{"formula": "Sn2S2SeTe", "sg": "P3m1", "xc": "LAK", "remark": "doubtful: it includes the strain energy of another functional's geometry", "formation enthalpy [eV/atom]": -0.27}
{"formula": "B₄AlN₂As₃", "sg": "No. 160", "xc": "DFT (r2SCAN)", "formation enthalpy [eV/atom]": -0.26}
{"formula": "AlCu₂Ti", "sg": "No. 123", "xc": "RPA@r2SCAN", "formation enthalpy [eV/atom]": -0.17}
{"formula": "WTa₂C₂Si", "sg": "No. 107", "xc": "MS0", "formation enthalpy [eV/atom]": 0.02}
{"formula": "LuRu2Ga2B", "sg": "P4/mmm", "xc": "DFT (r2SCAN)", "formation enthalpy [eV/atom]": -0.60}
{"formula": "AlTi₆SiC₄", "sg": "No. 187", "xc": "DFT-PBEsol", "formation enthalpy [eV/atom]": -0.89}
{"formula": "CoAgSn2", "sg": "P-3m1", "xc": "PET-OMat-S (machine-learned potential)", "formation enthalpy [eV/atom]": -0.01}
{"formula": "Ni₄CaGeP₂", "sg": "No. 123", "xc": "DFT (r2SCAN)", "formation enthalpy [eV/atom]": -0.64}
{"formula": "CaMg₂I₆", "sg": "No. 12", "xc": "optPBE-vdW", "formation enthalpy [eV/atom]": -1.60}
{"formula": "CuRh₂Ge", "sg": "No. 225", "xc": "rSCAN", "remark": "doubtful: it includes the strain energy of another functional's geometry", "formation enthalpy [eV/atom]": -0.39}
{"formula": "AgCd₃Nb₃Ta₃", "sg": "No. 38", "xc": "PET-MAD-S 1.6 (machine-learned potential)", "formation enthalpy [eV/atom]": 0.12}
{"formula": "BiNaTe₂", "sg": "No. 166", "xc": "GAM", "formation enthalpy [eV/atom]": -0.43}
{"formula": "ZnZr3N", "sg": "Pmmm", "xc": "hybrid DFT (HSE06)", "formation enthalpy [eV/atom]": -0.83}
{"formula": "ScPt2Ag", "sg": "I4/mmm", "xc": "r2SCAN+SOC", "formation enthalpy [eV/atom]": -0.82}
{"formula": "AuBa₂O₂Cl", "sg": "No. 166", "xc": "DFT (LDA)", "remark": "doubtful: it includes the strain energy of another functional's geometry", "formation enthalpy [eV/atom]": -2.21}
{"formula": "InPd₇", "sg": "No. 225", "xc": "DFT (r2SCAN)", "formation enthalpy [eV/atom]": -0.25}
{"formula": "Cu₂AgMg", "sg": "No. 119", "xc": "DFT (r2SCAN)", "formation enthalpy [eV/atom]": -0.01}
{"formula": "CdCo3Ge2", "sg": "P6/mmm", "xc": "r2SCAN+rVV10", "remark": "doubtful: it includes the strain energy of another functional's geometry", "formation enthalpy [eV/atom]": 0.02}
{"formula": "GaAl₂La₃Ca₃Si₃", "sg": "No. 5", "xc": "hybrid DFT (HSE06)", "formation enthalpy [eV/atom]": -0.61}
{"formula": "Hf2N2S", "sg": "P63/mmc", "xc": "r2SCAN+rVV10", "remark": "doubtful: it includes the strain energy of another functional's geometry", "formation enthalpy [eV/atom]": -2.15}
{"formula": "InRh₄TiMg₂", "sg": "No. 123", "xc": "WC", "remark": "doubtful: it includes the strain energy of another functional's geometry", "formation enthalpy [eV/atom]": -0.65}
{"formula": "Au₂CaF₈", "sg": "No. 12", "xc": "rVV10", "formation enthalpy [eV/atom]": -1.95}
{"formula": "Ga₂MgS₄", "sg": "No. 111", "xc": "PET-OMat-S (machine-learned potential)", "formation enthalpy [eV/atom]": -0.89}
{"formula": "LaTi2Ga2", "sg": "I4/mmm", "xc": "PET-OMat-S (machine-learned potential)", "formation enthalpy [eV/atom]": -0.38}
{"formula": "BiMgCaCl", "sg": "No. 166", "xc": "vdW-DF3-opt1", "formation enthalpy [eV/atom]": -1.37}
{"formula": "3R beta-CuCNS", "sg": "R3m", "xc": "vdW-DF-cx", "formation enthalpy [eV/atom]": 0.18}
{"formula": "TiHf₃C₄", "sg": "No. 47", "xc": "DFT-PBEsol", "formation enthalpy [eV/atom]": -0.95}
{"formula": "K₆OSI₂", "sg": "No. 225", "xc": "MACE-MPA-0 (machine-learned potential)", "formation enthalpy [eV/atom]": -1.29}
{"formula": "Y2ScAlO6", "sg": "R-3", "xc": "r2SCAN+rVV10", "formation enthalpy [eV/atom]": -3.76}
{"formula": "PbSi₇C₈", "sg": "No. 216", "xc": "vdW-DF2", "formation enthalpy [eV/atom]": 0.08}
{"formula": "NaBaAlH6", "sg": "F-43m", "xc": "rSCAN", "formation enthalpy [eV/atom]": -0.41}
{"formula": "CdSrRb₂Cl₆", "sg": "No. 225", "xc": "PBEsol+D3(BJ)", "formation enthalpy [eV/atom]": -1.97}